Computed values

## Ta4FeP (space group #124), neutral Fe-site vacancy, 24-atom cell, from the pure elements
r²SCAN+rVV10 results
ΔE_f: 2.34 eV